DFT results

amorphous In-Ga-Zn oxide (In:Ga:Zn = 3:2:1), O atom (bonded to 2 In and 1 Ga; 3.81 Å from the defect) at an O vacancy holding one H (charge -1; as H on metal; the missing O was bonded to 2 In, 1 Ga and 1 Zn; nearest metals Ga at 2.1 Å, In at 2.1 Å, Zn at 2.5 Å, In at 2.5 Å and In at 3.6 Å) / LAK on r2SCAN geometries (remark: such values missed their lab check; a learned potential made the glass; metals trap two of the electrons, and in HSE06 such forms are almost never as stable as charge +1; includes a lasting rearrangement of the glass) / C_Q (e²qQ/h) of ¹⁷O: 5.06 MHz
a-InGaZnO (In:Ga:Zn = 1:4:1), O atom (bonded to 3 Ga at 1.86 to 1.88 Å), defect-free, melt-quenched sample 6 / DFT-r2SCAN (remark: such values missed their lab check; a learned potential made the glass) / C_Q (e²qQ/h) of ¹⁷O: 6.44 MHz / EFG tensor asymmetry: 0.06
amorphous Ga-Zn oxide (Ga:Zn = 5:1), O atom (bonded to 2 Ga and 1 Zn; 3.04 Å from the defect) at an O vacancy with one H 2.9 Å away (charge -1; as H on metal; the missing O was bonded to 3 Ga; the metals nearest to the vacant site are Ga at 1.6 Å, Ga at 1.6 Å, Ga at 2.1 Å, Ga at 3.4 Å and Ga at 3.4 Å) / HSE06 on r2SCAN geometries (remark: such values missed their lab check; a learned potential made the glass; metals trap two of the electrons) / C_Q (e²qQ/h) of ¹⁷O: 4.51 MHz
amorphous indium-gallium oxide (1:2 In:Ga), O atom (bonded to 3 Ga; 3.86 Å from the defect) at interstitial H (charge -1; as a hydroxyl; nearest metals Ga at 2.4 Å, Ga at 2.5 Å, Ga at 2.6 Å, Ga at 2.6 Å and In at 2.8 Å) / LAK on r2SCAN geometries (remark: such values missed their lab check; a learned potential made the glass; metals trap two of the electrons, and in HSE06 such forms are almost never as stable as charge +1; includes a lasting rearrangement of the glass) / C_Q (e²qQ/h) of ¹⁷O: 5.03 MHz
a-InGaZnO (In:Ga:Zn = 2:3:1), O atom (bonded to 2 In and 1 Ga; 3.83 Å from the defect) at an O vacancy with one H 2.1 Å away (charge -1; as H on metal; the missing O was bonded to 1 In and 2 Ga; the metals nearest to the vacant site are Ga at 1.6 Å, Ga at 1.6 Å, In at 2.3 Å, Ga at 3.5 Å and Ga at 3.8 Å) / LAK on r2SCAN geometries (remark: such values missed their lab check; a learned potential made the glass; metals trap two of the electrons, and in HSE06 such forms are almost never as stable as charge +1) / C_Q (e²qQ/h) of ¹⁷O: 4.61 MHz
amorphous indium-zinc oxide (2:1 In:Zn), O atom (bonded to 4 Zn; 3.02 Å from the defect) at interstitial H (charge -1; as a hydroxyl; nearest metals Zn at 2.3 Å, Zn at 2.4 Å, Zn at 2.7 Å, In at 2.7 Å and In at 3.0 Å) / LAK on r2SCAN geometries (remark: such values missed their lab check; a learned potential made the glass; it may ionize in a larger cell; metals trap two of the electrons, and in HSE06 such forms are almost never as stable as charge +1) / C_Q (e²qQ/h) of ¹⁷O: 2.07 MHz
a-InGaZnO (In:Ga:Zn = 10:1:1), O atom (bonded to 3 In and 1 Ga at 1.91 to 2.30 Å), defect-free, melt-quenched sample 6 / HSE06 on r2SCAN geometries (remark: such values missed their lab check; a learned potential made the glass) / C_Q (e²qQ/h) of ¹⁷O: 3.45 MHz
amorphous indium-gallium oxide (1:5 In:Ga), O atom (bonded to 1 In and 3 Ga; to 1 In and 2 Ga without the defect; 3.98 Å from the defect) at interstitial H (charge -1; as a hydroxyl; nearest metals Ga at 2.6 Å, In at 2.7 Å, Ga at 2.8 Å, Ga at 2.9 Å and Ga at 3.2 Å) / HSE06 on r2SCAN geometries (remark: such values missed their lab check; a learned potential made the glass; metals trap two of the electrons, and in HSE06 such forms are almost never as stable as charge +1; includes a lasting rearrangement of the glass; the sign means little, as η is near 1) / C_Q (e²qQ/h) of ¹⁷O: -2.84 MHz
amorphous indium-zinc oxide (5:1 In:Zn), O atom (bonded to 4 In; 3.90 Å from the defect) at interstitial H (charge +1; as a hydroxyl; nearest metals In at 2.7 Å, Zn at 2.7 Å, In at 2.8 Å, In at 2.9 Å and In at 3.2 Å) / HSE06 on r2SCAN geometries (remark: such values missed their lab check; a learned potential made the glass; includes a lasting rearrangement of the glass) / C_Q (e²qQ/h) of ¹⁷O: -2.11 MHz
a-InGaZnO (In:Ga:Zn = 2:1:3), O atom (bonded to 1 In and 3 Zn; 2.78 Å from the defect) at interstitial H (charge +1; as a hydroxyl; nearest metals Zn at 2.2 Å, Zn at 2.4 Å, Zn at 2.4 Å, Zn at 2.5 Å and Zn at 3.2 Å) / LAK on r2SCAN geometries (remark: such values missed their lab check; a learned potential made the glass; includes a lasting rearrangement of the glass; the sign means little, as η is near 1) / C_Q (e²qQ/h) of ¹⁷O: -1.90 MHz
amorphous gallium-zinc oxide (1:1 Ga:Zn), O atom (bonded to 2 Ga and 1 Zn; 2.78 Å from the defect) at an O vacancy (charge +2; the missing O was bonded to 2 Ga and 1 Zn; nearest metals Zn at 1.6 Å, Ga at 2.2 Å, Ga at 2.6 Å, Zn at 3.2 Å and Ga at 3.3 Å) / LAK on r2SCAN geometries (remark: such values missed their lab check; a learned potential made the glass; includes a lasting rearrangement of the glass) / C_Q (e²qQ/h) of ¹⁷O: 4.21 MHz
amorphous gallium-zinc oxide (2:1 Ga:Zn), O atom (bonded to 2 Ga and 2 Zn at 1.86 to 2.16 Å), defect-free, melt-quenched sample 3 / HSE06 on r2SCAN geometries (remark: such values missed their lab check; a learned potential made the glass) / C_Q (e²qQ/h) of ¹⁷O: 3.04 MHz
amorphous gallium-zinc oxide (1:2 Ga:Zn), O atom (bonded to 2 Ga and 2 Zn; 3.27 Å from the defect) at an O vacancy (charge 0; the missing O was bonded to 2 Ga and 1 Zn; nearest metals Zn at 1.5 Å, Ga at 1.9 Å, Ga at 2.4 Å, Zn at 3.2 Å and Zn at 3.4 Å) / DFT-r2SCAN (remark: such values missed their lab check; a learned potential made the glass) / C_Q (e²qQ/h) of ¹⁷O: 3.09 MHz / EFG tensor asymmetry: 0.49
amorphous InGaZnO4 of low density (5.24 g/cm³), O atom (bonded to 1 In and 2 Ga; 2.80 Å from the defect) at an O vacancy holding two H (charge 0; as two H on metals; the missing O was bonded to 1 In, 1 Ga and 1 Zn; nearest metals Ga at 1.7 Å, Zn at 2.0 Å, In at 2.6 Å, Zn at 3.0 Å and In at 3.6 Å) / DFT-r2SCAN (remark: such values missed their lab check; a learned potential made the glass; includes a lasting rearrangement of the glass) / C_Q (e²qQ/h) of ¹⁷O: 5.48 MHz / EFG tensor asymmetry: 0.51
amorphous indium-zinc oxide (1:5 In:Zn), O atom (bonded to 1 In and 3 Zn; 3.10 Å from the defect) at an O vacancy holding one H (charge +1; as H on metal; the missing O was bonded to 1 In and 3 Zn; nearest metals Zn at 2.1 Å, Zn at 2.2 Å, Zn at 2.4 Å, In at 2.4 Å and Zn at 3.1 Å) / DFT-r2SCAN (remark: such values missed their lab check; a learned potential made the glass) / C_Q (e²qQ/h) of ¹⁷O: -3.05 MHz / EFG tensor asymmetry: 0.86
amorphous Ga-Zn oxide (Ga:Zn = 1:5), O atom (bonded to 1 Ga and 3 Zn; 2.66 Å from the defect) at an O vacancy (charge +2; the missing O was bonded to 1 Ga and 3 Zn; nearest metals Ga at 2.0 Å, Zn at 2.1 Å, Zn at 2.6 Å, Zn at 2.7 Å and Ga at 3.2 Å) / DFT-r2SCAN (remark: such values missed their lab check; a learned potential made the glass) / C_Q (e²qQ/h) of ¹⁷O: 3.06 MHz / EFG tensor asymmetry: 0.60
amorphous indium-zinc oxide (1:2 In:Zn), O atom (bonded to 3 Zn; to 4 Zn without the defect; 2.73 Å from the defect) at interstitial H (charge -1; as H on metal; nearest metals Zn at 1.7 Å, In at 2.0 Å, Zn at 2.7 Å, In at 2.8 Å and Zn at 2.9 Å) / LAK on r2SCAN geometries (remark: such values missed their lab check; a learned potential made the glass; usually not the lowest form at this charge; includes a lasting rearrangement of the glass) / C_Q (e²qQ/h) of ¹⁷O: 4.66 MHz
amorphous indium-gallium oxide (2:1 In:Ga), O atom (bonded to 3 In; 3.33 Å from the defect) at an O vacancy holding two H (charge 0; as two H on metals; the missing O was bonded to 4 In; nearest metals In at 2.2 Å, In at 2.2 Å, In at 2.3 Å, In at 2.4 Å and Ga at 3.7 Å) / HSE06 on r2SCAN geometries (remark: such values missed their lab check; a learned potential made the glass) / C_Q (e²qQ/h) of ¹⁷O: 4.45 MHz